Computed values

Calculations on the strontium magnesium zinc phosphide SrMgZn4P4 [C2/m] with hybrid DFT (HSE06) yield a calculated electronic band gap of 1.24 eV.

Calculations on AlCrTe2 [I-42d] with r2SCAN+rVV10 yield a DOS effective mass of electrons m_de of 0.39 m0, a smallest principal value of the conduction-band effective mass tensor of 0.26 m0, a largest principal value of the conduction-band effective mass tensor of 0.92 m0, an energy of the next band above the CBM at the same k-point, relative to the CBM of 0.28 eV, a DOS effective mass m_d* for holes of 7.49 m0 and a hole effective mass in the lightest direction of 3.46 m0.

With DFT (r2SCAN), we obtain for BaS2C2N2 [C2/c] (remark: without LO-TO splitting) a highest Γ-point phonon frequency of 2088 cm-1.

With DFT (r2SCAN), we obtain for MgIrH2 [P4/mmm] a net spin moment of 0.00 Bohr magnetons per atom.

With DFT-PBEsol, we obtain for BaLaAgCl6 [P-6] a formation enthalpy of -2.08 eV per atom.

With DFT (r2SCAN), we obtain for the osmium iridium beryllium silicide OsIrBe2Si [P4/nmm] a volumetric mass density of 12.53 g/cm³, an energy of cohesion of 5.84 eV per atom and a total DOS at the Fermi energy of 0.496 per eV per atom.

With DFT (r2SCAN), we obtain for Ca2HgZn2 intermetallic [I4/mmm] a formation enthalpy of -0.22 eV per atom.

With DFT (r2SCAN), we obtain for Sr3LuP3O12 [R3c] a net spin moment of 0.00 Bohr magnetons per atom.

Calculations on ScMgZr intermetallic [P4mm] with DFT (r2SCAN) yield a calculated electronic band gap of 0.00 eV.

With DFT (r2SCAN), we obtain for KI3O8 [P-421m] a volumetric mass density of 4.17 g/cm³, an energy relative to competing phases of 86 meV atom⁻¹ and an energy of cohesion of 2.75 eV per atom.

With DFT (r2SCAN), we obtain for TiB [Cmcm] a volumetric mass density of 4.60 g/cm³, an energy relative to competing phases of -14 meV atom⁻¹, an energy of cohesion of 6.33 eV per atom and a total DOS at the Fermi energy of 0.46 per eV per atom. Experimentally, TiB (Pnma) has a density of 4.56 g/cm³ and a cohesive energy of 279 kcal/mol (298 K).

With Boltzmann equation in PET-MAD (on a structure that the potential relaxed and DFT didn't), we obtain for the gallium aluminum nitride GaAlN2 [R3m] (temperature: 300) a direction-averaged lattice thermal conductivity at room temperature from the phonon BTE with a machine-learning interatomic potential of 107.3 W/(m K), a mean lattice contribution to the thermal conductivity at room temperature with all elements monoisotopic (Boltzmann equation, machine-learnt potential) of 117.7 W/(m K), a mean frequency-normalised phonon linewidth at room temperature from MLIP-based Boltzmann transport of 0.2 % and a Λ_50 at room temperature (phonon BTE, MLIP) of 166.6 nm.

With Boltzmann equation in r2SCAN, we obtain for Zn2SnGeN4 [Pc] (temperature: 300) a Tr(κ_L)/3 (r2SCAN, T = 300 K) of 42.9 W/(m K), a minimum over directions of the lattice thermal conductivity κ_l at room temperature from r2SCAN Boltzmann transport of 39.92 W/(m K), a max-to-min anisotropy ratio of the phonon thermal conductivity at room temperature from r²SCAN BTE calculations of 1.18, a mean ratio of phonon line width to phonon frequency at room temperature (DFT-BTE, r2SCAN) of 0.7 % and a coherence fraction κ_C/(κ_P + κ_C) at room temperature from r2SCAN BTE calculations of 0.0 %.

With DFT-PBEsol, we obtain for Cr3Si-type Nb3Sb a phonon-limited electrical resistivity at room temperature in the lowest-resistivity direction of 64.85 μΩ cm, a resistivity anisotropy ρ_max/ρ_min of 1.00, an electron-phonon resistivity at 77 K in the Ziman approximation of 8.46 μΩ cm, a phonon-limited temperature coefficient of resistivity α (300 K) of 0.37 % per K, a Drude scattering time τ at room temperature of 13.3 fs and a plasma frequency (PBEsol) of 2.38 eV.

With phonons alone in PBEsol, at 300 K, we obtain for RbAuZn2 intermetallic [R-3m] an electron λ_mfp(300 K) of 10.9 nm.

Calculations on the sodium indium neptunium oxide Na2InNpO6 [P21/c] with DFT (r2SCAN) yield an atomic volume of 12.9 Å3/atom.

Calculations on the manganese rhodium tin germanide Mn2Rh4SnGe [R-3m] with DFT (r2SCAN) yield a net spin moment of 1.25 Bohr magnetons per atom.

Calculations on warwickite MgGaO4B (temperature: 300) with Boltzmann equation in r2SCAN yield a lattice thermal conductivity (κ_xx + κ_yy + κ_zz)/3 at room temperature (r2SCAN, BTE) of 8.04 W/(m K), a r2SCAN phonon thermal conductivity κ_ph in the direction of poorest heat conduction at room temperature of 6.27 W/(m K), a maximum-to-minimum directional phonon thermal conductivity ratio at room temperature from the r²SCAN functional of 1.7, a r2SCAN average phonon linewidth-to-frequency ratio at room temperature of 1.9 % and a coherence fraction κ_C/(κ_P + κ_C) at room temperature from r2SCAN BTE calculations of 6 %.

With r2SCAN+rVV10, we obtain for the lithium beryllium phosphide LiBeP [R-3m] a pressure coefficient of the mean refractive index of 2.72 10⁻³ per GPa, a largest stress-optical coefficient of 19.74 per TPa, a largest longitudinal-mode acousto-optic figure of merit of 7.05 10⁻¹⁵ s³/kg and a maximum Brillouin figure of merit n⁷p²/(ρv) of 752 10⁻⁹ m² s/kg.

With DFT (r2SCAN), we obtain for HfC2N4 [Pn-3m] an ion-clamped dielectric constant of 2.83.

With phonons alone in r2SCAN, at 300 K, we obtain for MgLa2Si2Te2 [P-3m1] a r2SCAN electron mean free path at room temperature of 7.6 nm.

Calculations on Bi2SeS2 [R-3m] (temperature: 300, bands: hse06, carriers: electrons, doping: 19) with phonons at Γ and the response to a field (r2SCAN+D4) yield a static dielectric constant used in AMSET of 59.7 and a ħω_po of 26 meV.

Calculations on BaAgSn3 intermetallic [I4mm] with DFT (r2SCAN) yield a volumetric mass density of 6.88 g/cm³, an energy of cohesion of 3.38 eV per atom and a total DOS at the Fermi energy of 0.245 per eV per atom.

With DFT (r2SCAN), we obtain for the rubidium palladium sulfide Rb2Pd3S4 [Fmmm] a net spin moment of 0.00 Bohr magnetons per atom.